r2SCAN meta-GGA gives Sr4Zn3F14 in No. 189 a density of states effective mass for electrons of 0.58 m_e, a conduction-band effective DOS at room temperature of 1.1e+19 cm^-3, an E_CB2 − E_CB1 of 2.77 eV, an effective mass (holes) of 14 m_e, a density of states effective mass of holes of 21 m_e and a N_v at room temperature of 2.4e+21 cm^-3.

r2SCAN meta-GGA gives Rb4P2Se6·4H2O in Pnnm a density of states effective mass for electrons of 1.0 m_e, a conduction-band effective DOS at room temperature of 2.6e+19 cm^-3, an E_CB2 − E_CB1 of 0.07 eV, an effective mass (holes) of 1.3 m_e, a density of states effective mass of holes of 1.7 m_e and a N_v at room temperature of 5.7e+19 cm^-3.

r2SCAN+rVV10 predicts that cubic rubidium hexabromostannate has a density of states effective mass for electrons of 0.34 m_e, a conduction-band effective DOS at room temperature of 4.9e+18 cm^-3, an E_CB2 − E_CB1 of 3.70 eV, an effective mass (holes) of 1.5 m_e, a density of states effective mass of holes of 5.9 m_e and a N_v at room temperature of 3.6e+20 cm^-3.

r2SCAN+rVV10 gives C24H30Ho2O18P6 in P-1 a density of states effective mass for electrons of 4.1 m_e, a conduction-band effective DOS at room temperature of 2.1e+20 cm^-3, an E_CB2 − E_CB1 of 0.05 eV, an effective mass (holes) of 5.4 m_e, a density of states effective mass of holes of 5.0 m_e and a N_v at room temperature of 2.8e+20 cm^-3.

r2SCAN+rVV10 gives K2TlCdCl5 in No. 71 a density of states effective mass for electrons of 2.4 m_e, a conduction-band effective DOS at room temperature of 9.1e+19 cm^-3, an E_CB2 − E_CB1 of 0.25 eV, an effective mass (holes) of 1.6 m_e, a density of states effective mass of holes of 8.0 m_e and a N_v at room temperature of 5.7e+20 cm^-3.

r2SCAN+U gives Mn15CrO32 in No. 12 a density of states effective mass for electrons of 5.7 m_e, a conduction-band effective DOS at room temperature of 3.4e+20 cm^-3, an energy offset of the next same-spin conduction band of 1.11 eV, a separation between the spin-up and spin-down conduction band minima of 1.08 eV, an effective mass (holes) of 20 m_e and a density of states effective mass of holes of 9.9 m_e.

r2SCAN meta-GGA gives LiCoUS3 in No. 11 a density of states effective mass for electrons of 9.3 m_e, a conduction-band effective DOS at room temperature of 7.1e+20 cm^-3, an energy offset of the next same-spin conduction band of 0.20 eV, an effective mass (holes) of 5.7 m_e, a density of states effective mass of holes of 6.3 m_e and a N_v at room temperature of 4e+20 cm^-3.

r2SCAN meta-GGA gives TiRuAl2 in F-43m a density of states effective mass for electrons of 1.4 m_e, a conduction-band effective DOS at room temperature of 4.3e+19 cm^-3, an E_CB2 − E_CB1 of 0.69 eV, an effective mass (holes) of 0.71 m_e, a density of states effective mass of holes of 2.9 m_e and a N_v at room temperature of 1.2e+20 cm^-3.

r2SCAN+U predicts that Y2Cr2O7 in No. 88 has a density of states effective mass for electrons of 2.0 m_e, a conduction-band effective DOS at room temperature of 7.3e+19 cm^-3, an energy offset of the next same-spin conduction band of 0.16 eV, a separation between the spin-up and spin-down conduction band minima of 1.67 eV, an effective mass (holes) of 3.4 m_e and a density of states effective mass of holes of 6.5 m_e.

r2SCAN meta-GGA gives Li2ScPuS4 in No. 10 a density of states effective mass for electrons of 6.4 m_e, a conduction-band effective DOS at room temperature of 4.1e+20 cm^-3, an energy offset of the next same-spin conduction band of 0.01 eV, a separation between the spin-up and spin-down conduction band minima of 0.26 eV, an effective mass (holes) of 0.78 m_e and a density of states effective mass of holes of 1.5 m_e.

r2SCAN+U predicts that Y2MnPdO6 in No. 14 has a density of states effective mass for electrons of 1.5 m_e, a conduction-band effective DOS at room temperature of 4.5e+19 cm^-3, an energy offset of the next same-spin conduction band of 0.00 eV, a separation between the spin-up and spin-down conduction band minima of 0.29 eV, an effective mass (holes) of 0.95 m_e and a density of states effective mass of holes of 1.2 m_e.

r2SCAN+rVV10 predicts that CsGdS2 in No. 166 has a density of states effective mass for electrons of 1.0 m_e, a conduction-band effective DOS at room temperature of 2.6e+19 cm^-3, an energy offset of the next same-spin conduction band of 0.32 eV, an effective mass (holes) of 1.1 m_e, a density of states effective mass of holes of 2.0 m_e and a N_v at room temperature of 7e+19 cm^-3.

r2SCAN+U predicts that CoMnCrO4 in No. 91 has a density of states effective mass for electrons of 1.6 m_e, a conduction-band effective DOS at room temperature of 5.2e+19 cm^-3, an energy offset of the next same-spin conduction band of 0.05 eV, an effective mass (holes) of 5.8 m_e, a density of states effective mass of holes of 4.2 m_e and a N_v at room temperature of 2.1e+20 cm^-3.

r2SCAN+rVV10 predicts that CsAcVS4 in No. 11 has a density of states effective mass for electrons of 13 m_e, a conduction-band effective DOS at room temperature of 1.2e+21 cm^-3, an energy offset of the next same-spin conduction band of 0.02 eV, an effective mass (holes) of 5.5 m_e, a density of states effective mass of holes of 5.1 m_e and a N_v at room temperature of 2.9e+20 cm^-3.

r2SCAN meta-GGA gives MgP2 in No. 96 a density of states effective mass for electrons of 1.5 m_e, a conduction-band effective DOS at room temperature of 4.6e+19 cm^-3, an E_CB2 − E_CB1 of 0.02 eV, an effective mass (holes) of 1.6 m_e, a density of states effective mass of holes of 3.9 m_e and a N_v at room temperature of 1.9e+20 cm^-3.

r2SCAN meta-GGA gives Rb2(O2)F6 in No. 1 a density of states effective mass for electrons of 6.4 m_e, a conduction-band effective DOS at room temperature of 4e+20 cm^-3, an E_CB2 − E_CB1 of 0.04 eV, an effective mass (holes) of 1.8 m_e, a density of states effective mass of holes of 12 m_e and a N_v at room temperature of 1.1e+21 cm^-3.

r2SCAN+U gives Tl3VF6 in No. 166 a density of states effective mass for electrons of 15 m_e, a conduction-band effective DOS at room temperature of 1.5e+21 cm^-3, an energy offset of the next same-spin conduction band of 0.63 eV, a separation between the spin-up and spin-down conduction band minima of 0.77 eV, an effective mass (holes) of 18 m_e and a density of states effective mass of holes of 24 m_e.

r2SCAN meta-GGA predicts that Ca2Cu(AsO4)2·2H2O in No. 14 has a density of states effective mass for electrons of 10 m_e, a conduction-band effective DOS at room temperature of 8e+20 cm^-3, an energy offset of the next same-spin conduction band of 0.00 eV, a separation between the spin-up and spin-down conduction band minima of 2.04 eV, an effective mass (holes) of 16 m_e and a density of states effective mass of holes of 9.2 m_e.

r2SCAN meta-GGA predicts that TlCuSc2S4 in No. 63 has a density of states effective mass for electrons of 0.97 m_e, a conduction-band effective DOS at room temperature of 2.4e+19 cm^-3, an E_CB2 − E_CB1 of 0.00 eV, an effective mass (holes) of 0.68 m_e, a density of states effective mass of holes of 0.79 m_e and a N_v at room temperature of 1.8e+19 cm^-3.

r2SCAN+U+rVV10 gives MnSbO4 in No. 65 a density of states effective mass for electrons of 14 m_e, a conduction-band effective DOS at room temperature of 1.3e+21 cm^-3, an energy offset of the next same-spin conduction band of 1.27 eV, an effective mass (holes) of 3.7 m_e, a density of states effective mass of holes of 7.4 m_e and a N_v at room temperature of 5e+20 cm^-3.

r2SCAN+rVV10 predicts that SmDyBr3 in No. 12 has a density of states effective mass for electrons of 4.3 m_e, a conduction-band effective DOS at room temperature of 2.2e+20 cm^-3, an E_CB2 − E_CB1 of 0.01 eV, an effective mass (holes) of 2.9 m_e, a density of states effective mass of holes of 6.3 m_e and a N_v at room temperature of 3.9e+20 cm^-3.

r2SCAN meta-GGA predicts that Rb2K3IrO6 in C2/m has a density of states effective mass for electrons of 15 m_e, a conduction-band effective DOS at room temperature of 1.4e+21 cm^-3, an energy offset of the next same-spin conduction band of 0.34 eV, an effective mass (holes) of 22 m_e, a density of states effective mass of holes of 19 m_e and a N_v at room temperature of 2.1e+21 cm^-3.

r2SCAN meta-GGA predicts that SrSc2S4 in Pnma has a density of states effective mass for electrons of 0.78 m_e, a conduction-band effective DOS at room temperature of 1.7e+19 cm^-3, an E_CB2 − E_CB1 of 0.18 eV, an effective mass (holes) of 0.81 m_e, a density of states effective mass of holes of 1.2 m_e and a N_v at room temperature of 3.5e+19 cm^-3.

r2SCAN meta-GGA gives VO(AsO4) (vanadyl arsenate) in No. 33 a density of states effective mass for electrons of 8.3 m_e, a conduction-band effective DOS at room temperature of 5.9e+20 cm^-3, an E_CB2 − E_CB1 of 0.00 eV, an effective mass (holes) of 11 m_e, a density of states effective mass of holes of 15 m_e and a N_v at room temperature of 1.5e+21 cm^-3.

r2SCAN meta-GGA gives LaTiO3Br in C2/m a density of states effective mass for electrons of 12 m_e, a conduction-band effective DOS at room temperature of 1.1e+21 cm^-3, an E_CB2 − E_CB1 of 0.19 eV, an effective mass (holes) of 2.3 m_e, a density of states effective mass of holes of 5.6 m_e and a N_v at room temperature of 3.4e+20 cm^-3.

r2SCAN meta-GGA gives LiCmCl4 in No. 88 a density of states effective mass for electrons of 34 m_e, a conduction-band effective DOS at room temperature of 4.9e+21 cm^-3, an energy offset of the next same-spin conduction band of 0.00 eV, a separation between the spin-up and spin-down conduction band minima of 1.23 eV, an effective mass (holes) of 3.6 m_e and a density of states effective mass of holes of 4.7 m_e.

r2SCAN meta-GGA predicts that Li8Ta2O9 in No. 2 has a density of states effective mass for electrons of 2.4 m_e, a conduction-band effective DOS at room temperature of 9.6e+19 cm^-3, an E_CB2 − E_CB1 of 0.04 eV, an effective mass (holes) of 10 m_e, a density of states effective mass of holes of 15 m_e and a N_v at room temperature of 1.4e+21 cm^-3.

r2SCAN+U gives Na2MoReO6 in P21/c a density of states effective mass for electrons of 5.2 m_e, a conduction-band effective DOS at room temperature of 3e+20 cm^-3, an energy offset of the next same-spin conduction band of 0.00 eV, an effective mass (holes) of 1.6 m_e, a density of states effective mass of holes of 7.4 m_e and a N_v at room temperature of 5.1e+20 cm^-3.

r2SCAN+rVV10 predicts that SrCa2Sb2 in P-3m1 has a density of states effective mass for electrons of 1.5 m_e, a conduction-band effective DOS at room temperature of 4.5e+19 cm^-3, an E_CB2 − E_CB1 of 0.80 eV, an effective mass (holes) of 0.65 m_e, a density of states effective mass of holes of 0.94 m_e and a N_v at room temperature of 2.3e+19 cm^-3.

r2SCAN+rVV10 predicts that Li2Tl3InBr6 in No. 12 has a density of states effective mass for electrons of 0.72 m_e, a conduction-band effective DOS at room temperature of 1.5e+19 cm^-3, an E_CB2 − E_CB1 of 0.38 eV, an effective mass (holes) of 0.64 m_e, a density of states effective mass of holes of 1.4 m_e and a N_v at room temperature of 4e+19 cm^-3.

r2SCAN+rVV10 gives HgIBr (mercury(II) bromide iodide) in No. 36 a density of states effective mass for electrons of 0.41 m_e, a conduction-band effective DOS at room temperature of 6.7e+18 cm^-3, an E_CB2 − E_CB1 of 0.98 eV, an effective mass (holes) of 1.6 m_e, a density of states effective mass of holes of 3.1 m_e and a N_v at room temperature of 1.4e+20 cm^-3.

r2SCAN meta-GGA predicts that Ca2AgNpO6 in No. 12 has a density of states effective mass for electrons of 7.8 m_e, a conduction-band effective DOS at room temperature of 5.5e+20 cm^-3, an energy offset of the next same-spin conduction band of 1.09 eV, an effective mass (holes) of 2.9 m_e, a density of states effective mass of holes of 5.9 m_e and a N_v at room temperature of 3.6e+20 cm^-3.